Computed values

| Compound | Symmetry | Case | Method | Remark | Result |
|---|---|---|---|---|---|
| single Ni atom on freestanding 1H-phase WS2 monolayer with two S vacancies on opposite faces at nearest sites | - | in its adsorbed configuration | r2SCAN+rVV10 | - | Bader charge of Ni -0.02 e; Hirshfeld atomic spin moment, Ni 0.00 μB; net spin moment 0 μB; r_min(Ni–W) 2.47 Å |
| bare (110) face of NiAl | - | surface Ni atom (bonded to 6 Al and 4 Ni, and to C of the adsorbate; 0.1 Å above the adsorbate-free surface's top heavy atom) beside intact adsorbed CF2, adsorption density 1.08 nm⁻² | r2SCAN on r2SCAN+rVV10 geometries | at best metastable, as a reacted form is lower | ground-state partial charge on Ni from Bader analysis -1.19 e; Q_Bader of Ni (final state, incl. core-hole charge) -0.53 e |
| one Ni atom on free-standing pristine monolayer 1H-MoS2 | - | where it lands | r2SCAN+rVV10 | - | Bader charge of Ni 0.42 e; Hirshfeld atomic spin moment, Ni 0.00 μB; net spin moment 0 μB; r_min(Ni–S) 2.10 Å; r_min(Ni–Mo) 2.52 Å |
| Ta | Im-3m | Ni replacing Ta at the coherent twin interface with (112) twin plane, translated along the interface relative to the ideal geometry | r2SCAN | - | Bader charge on Ni at the site closest to the fault plane -0.91 e; dNN(Ni), site closest to fault plane 2.748 Å; Bader charge of Ni far from the fault -0.93 e; nearest-neighbor distance of Ni far from the fault 2.809 Å; ΔV_rel at a site remote from the fault plane -7.2 Å3 |
| Ni single atom on free-standing 1L h-BN with a 5-7-7-5 Stone-Wales defect | - | adsorption minimum, atom coming from beneath the sheet | r2SCAN+rVV10 | the atom heals the defect | Bader charge of Ni -0.22 e; Hirshfeld atomic spin moment, Ni 0.00 μB; net spin moment 0 μB; r_min(Ni–B) 1.85 Å |
| an extra Ni atom in amorphous Al2O3 | - | charge +1, mean over cells | r2SCAN | a learned potential made the glass | Bader charge of Ni in the initial-state minimum before the hop 0.64 e; initial-state total magnetic moment for migration 1 μB; minimum Ni–neighbour separation at the beginning of the migration path 1.94 Å; distortion energy of the amorphous matrix in the initial state of migration 0.96 eV |
| Nb2N | P-31m | Ni_N center, most stable of the symmetry-inequivalent sites | r2SCAN | - | Bader charge on Ni -1.52 e; Ni magnetic moment 0.0 μB; defect relaxation volume 11.8 Å3; shortest nickel-niobium distance 2.35 Å |
| Rh | Fm-3m | Rh-site Ni at the energy barrier top for 1/6[11-2] shear on (111) | r2SCAN | - | Bader charge on Ni at the site closest to the fault plane 0.24 e; dNN(Ni), site closest to fault plane 2.617 Å; Bader charge of Ni far from the fault 0.26 e; nearest-neighbor distance of Ni far from the fault 2.669 Å; ΔV_rel at a site remote from the fault plane -2.4 Å3 |
| MoSi2 | I4/mmm | Ni migration by the interstitial mechanism | r2SCAN | - | net atomic charge of Ni from Bader analysis, lowest-energy state -2.28 e; local magnetic moment on Ni in the most stable configuration 0.0 μB; ΔV_rel (ground state) 16.0 Å3; closest Ni-Si contact in the lowest-energy structure 2.05 Å; closest Ni-Mo contact in the lowest-energy structure 2.59 Å |
| one nickel atom on free-standing monolayer 1H-MoSe2 with a vacancy of one molybdenum and three of its selenium neighbours (cut from the upper face) | - | adsorption minimum, atom coming from beneath the sheet | r2SCAN+rVV10 | - | Bader charge of Ni 0.16 e; Hirshfeld atomic spin moment, Ni 0.27 μB; net spin moment 2 μB; r_min(Ni–Se) 2.25 Å; r_min(Ni–Mo) 2.76 Å |
| TiB2 | P6/mmm | Ni_i diffusion | r2SCAN | - | net atomic charge of Ni from Bader analysis, lowest-energy state -0.42 e; local magnetic moment on Ni in the most stable configuration 0.0 μB; ΔV_rel (ground state) 15.8 Å3; closest Ni-B contact in the lowest-energy structure 1.89 Å; closest Ni-Ti contact in the lowest-energy structure 2.01 Å |
| Si | Fd-3m | nickel interstitial at an intrinsic-type stacking fault with (111) fault plane, in the q = 0 charge state | r2SCAN (VASP) | - | Q_Bader(Ni), lowest-energy fault site -0.3 e; closest nickel–silicon contact at the energetically preferred site inside the fault 2.217 Å; Bader charge of Ni far from the fault -0.3 e; smallest nickel–silicon separation well away from the fault 2.290 Å; ΔV_rel at a site remote from the fault plane 4.2 Å3 |
| WC | P-6m2 | Ni_i diffusion | r2SCAN | - | net Bader charge of the Ni atom in the transition state -0.23 e; Ni magnetic moment at the saddle point 0.56 μB; relaxation volume ΔV_rel at the transition state 13.1 Å3; minimum Ni-C distance at the transition state 1.94 Å; minimum Ni-W distance at the transition state 2.27 Å |
| bare NiSi(010), in the setting Pnma, whose b is the shortest axis | - | surface Ni atom (bonded to H and 4 Si; 0.1 Å above the adsorbate-free surface's top heavy atom; one of 2 alike) beside reacted SiH(NMe2)3 (split into C6H18N3Si (on Si) and H (on Ni)), coverage 0.89 per nm² | r2SCAN on r2SCAN+rVV10 geometries | the thin slab distorts; the surface is metastable, as it has a lower form; other products may be lower | ground-state partial charge on Ni from Bader analysis -0.41 e; Q_Bader of Ni (final state, incl. core-hole charge) -0.05 e |
| one Ni atom on a free-standing graphene membrane with a F-terminated nanopore made by removing one six-membered ring, with 6 rim atoms bearing one F each | - | in its adsorbed configuration | r2SCAN+rVV10 | - | Bader charge of Ni 0.48 e; Hirshfeld atomic spin moment, Ni 0.00 μB; net spin moment 0 μB; r_min(Ni–C) 1.81 Å |
| ScAl3 | Pm-3m | Ni_Sc at the (111) SISF, 1/3[-1-12] translation across the fault plane | r2SCAN | - | Bader charge on Ni at the site closest to the fault plane -2.20 e; dNN(Ni), site closest to fault plane 2.329 Å; Bader charge of Ni far from the fault -2.17 e; nearest-neighbor distance of Ni far from the fault 2.393 Å; ΔV_rel at a site remote from the fault plane -5.6 Å3 |
| ZrN | Fm-3m | Ni migration by the vacancy mechanism, on Zr's site, paired with a vacancy of Zr | r2SCAN | - | net Bader charge of the Ni atom in the transition state 0.28 e; Ni magnetic moment at the saddle point 0.0 μB; relaxation volume ΔV_rel at the transition state 1.1 Å3; minimum Ni-N distance at the transition state 1.96 Å |
| WSi2 | I4/mmm | Ni migration by the vacancy mechanism, on Si's site, paired with a vacancy of Si | r2SCAN | - | net atomic charge of Ni from Bader analysis, lowest-energy state -0.31 e; local magnetic moment on Ni in the most stable configuration 0.0 μB; ΔV_rel (ground state) -2.3 Å3; closest Ni-Si contact in the lowest-energy structure 2.43 Å; closest Ni-W contact in the lowest-energy structure 2.64 Å |
| Ta2C | P-3m1 | Ni on Ta's site | r2SCAN | - | Bader charge on Ni 0.03 e; Ni magnetic moment 0.0 μB; defect relaxation volume -4.5 Å3; shortest nickel-carbon distance 2.15 Å |
| TiAlN2 | I41/amd | Ni on Al's site, an ordered alloy | r2SCAN | - | Bader charge on Ni 1.06 e; Ni magnetic moment 1.48 μB; defect relaxation volume 1.3 Å3; shortest nickel-nitrogen distance 2.06 Å |
| TaN | P-6m2 | vacancy-assisted nickel migration, Ta-site substitutional–vacancy pair, vacancy also on the Ta site | r2SCAN | - | net Bader charge of the Ni atom in the transition state 0.56 e; Ni magnetic moment at the saddle point 0.88 μB; relaxation volume ΔV_rel at the transition state -3.3 Å3; minimum Ni-N distance at the transition state 2.16 Å; minimum Ni-Ta distance at the transition state 2.65 Å |
| TaSi2 | P6222 | Ni_Si center | r2SCAN | - | Bader charge on Ni -0.45 e; Ni magnetic moment 0.0 μB; defect relaxation volume 0.1 Å3; shortest nickel-silicon distance 2.44 Å; shortest nickel-tantalum distance 2.65 Å |
| Ta2N | P-31m | vacancy-assisted nickel migration, Ta-site substitutional–vacancy pair, vacancy also on the Ta site | r2SCAN | - | net Bader charge of the Ni atom in the transition state -0.15 e; Ni magnetic moment at the saddle point 0.0 μB; relaxation volume ΔV_rel at the transition state -2.2 Å3; minimum Ni-N distance at the transition state 1.94 Å |
| CoSi2 | Fm-3m | Ni_i diffusion | r2SCAN | - | net Bader charge of the Ni atom in the transition state -0.16 e; Ni magnetic moment at the saddle point 0.0 μB; relaxation volume ΔV_rel at the transition state 10.0 Å3; minimum Ni-Si distance at the transition state 2.41 Å; minimum Ni-Co distance at the transition state 2.55 Å |